Calculated properties

crystal	symmetry	method	result
monoclinic KNbOBr2Cl2	C2	r2SCAN+rVV10	field gradient Vzz (Br) 19.7 ×10²¹ V/m²; field gradient's asymmetry (Br) 0.35; quadrupole coupling size (Br) 147 MHz; highest NQR line (Br) 75.0 MHz; field gradient Vzz (Cl) 8.14 ×10²¹ V/m²; field gradient's asymmetry (Cl) 0.45
monoclinic barium lanthanum iodide BaLaI4	C2/c	r2SCAN+rVV10	field gradient Vzz (Ba) 4.12 ×10²¹ V/m²; field gradient's asymmetry (Ba) 0.65; quadrupole coupling size (Ba) 23.5 MHz; highest NQR line (Ba) 12.6 MHz; field gradient Vzz (La) -8.43 ×10²¹ V/m²; field gradient's asymmetry (La) 0.27
triclinic C22H36CoN6O12	P-1	r2SCAN+rVV10	field gradient Vzz (Co) -15.3 ×10²¹ V/m²; field gradient's asymmetry (Co) 0.30; quadrupole coupling size (Co) 155 MHz; highest NQR line (Co) 32.9 MHz
hexagonal CuSCN	P63mc	DFT-r2SCAN	field gradient Vzz (N) -3.56 ×10²¹ V/m²; field gradient's asymmetry (N) 0.00; quadrupole coupling size (N) 1.76 MHz; highest NQR line (N) 1.32 MHz; field gradient Vzz (S) 21.4 ×10²¹ V/m²; field gradient's asymmetry (S) 0.00
CeV2O5	Cmcm	r2SCAN+U	field gradient Vzz (V) 2.82 ×10²¹ V/m²; field gradient's asymmetry (V) 0.98; quadrupole coupling size (V) 3.54 MHz; highest NQR line (V) 0.681 MHz
cubic intermetallic Ca3Mg	Pm-3m	DFT-r2SCAN	field gradient Vzz (Ca) -0.41 ×10²¹ V/m²; field gradient's asymmetry (Ca) 0.00; quadrupole coupling size (Ca) 0.403 MHz; highest NQR line (Ca) 0.086 MHz; field gradient Vzz (Mg) 0.00 ×10²¹ V/m²
monoclinic Y2AgP2O	C2/m	DFT-r2SCAN	field gradient Vzz (Ag) 5.11 ×10²¹ V/m²; field gradient's asymmetry (Ag) 0.25; field gradient Vzz (O) 0.40 ×10²¹ V/m²; field gradient's asymmetry (O) 0.78; quadrupole coupling size (O) 0.250 MHz; highest NQR line (O) 0.069 MHz
hexagonal yttrium indium tin carbide Y4InSnC2	P-6m2	DFT-r2SCAN	field gradient Vzz (C) 0.51 ×10²¹ V/m²; field gradient's asymmetry (C) 0.00
Li2PbThSe4	P2/m	r2SCAN+rVV10	field gradient Vzz (Pb) 6.21 ×10²¹ V/m²; field gradient's asymmetry (Pb) 0.24; field gradient Vzz (Th) -12.8 ×10²¹ V/m²; field gradient's asymmetry (Th) 0.79; quadrupole coupling size (Th) 965 MHz; highest NQR line (Th) 264 MHz
monoclinic CsScP2SeS6	C2	r2SCAN+rVV10	field gradient Vzz (Cs) 5.19 ×10²¹ V/m²; field gradient's asymmetry (Cs) 0.77; quadrupole coupling size (Cs) 0.430 MHz; highest NQR line (Cs) 0.086 MHz; field gradient Vzz (Sc) -0.94 ×10²¹ V/m²; field gradient's asymmetry (Sc) 0.65
Ba2Ca3Au2	C2/m	DFT-r2SCAN	field gradient Vzz (Ba) -8.28 ×10²¹ V/m²; field gradient's asymmetry (Ba) 0.21; quadrupole coupling size (Ba) 47.2 MHz; highest NQR line (Ba) 23.8 MHz
tetragonal Cu2SbSe4	P-42m	DFT-r2SCAN	field gradient Vzz (Cu) 1.71 ×10²¹ V/m²; field gradient's asymmetry (Cu) 0.56; quadrupole coupling size (Cu) 9.07 MHz; highest NQR line (Cu) 4.77 MHz; field gradient Vzz (Sb) -1.41 ×10²¹ V/m²; field gradient's asymmetry (Sb) 0.00
orthorhombic CrSeBr	Pmmn	r2SCAN+rVV10	field gradient Vzz (Br) -21.3 ×10²¹ V/m²; field gradient's asymmetry (Br) 0.16; quadrupole coupling size (Br) 159 MHz; highest NQR line (Br) 79.8 MHz
triclinic C10H16N6S	P-1	r2SCAN+rVV10	field gradient Vzz (S) 22.8 ×10²¹ V/m²; field gradient's asymmetry (S) 0.56; quadrupole coupling size (S) 38.2 MHz; highest NQR line (S) 20.1 MHz
rhombohedral intermetallic Ca3Rh2Zn	R-3c	DFT-r2SCAN	field gradient Vzz (Ca) 2.76 ×10²¹ V/m²; field gradient's asymmetry (Ca) 0.16; quadrupole coupling size (Ca) 2.72 MHz; highest NQR line (Ca) 0.581 MHz; field gradient Vzz (Rh) -5.54 ×10²¹ V/m²; field gradient's asymmetry (Rh) 0.00
tetragonal intermetallic CrPd14Ga	P4/mmm	DFT-r2SCAN	field gradient Vzz (Cr) 1.05 ×10²¹ V/m²; field gradient's asymmetry (Cr) 0.00; quadrupole coupling size (Cr) 3.79 MHz; highest NQR line (Cr) 1.90 MHz; field gradient Vzz (Ga) -1.05 ×10²¹ V/m²; field gradient's asymmetry (Ga) 0.00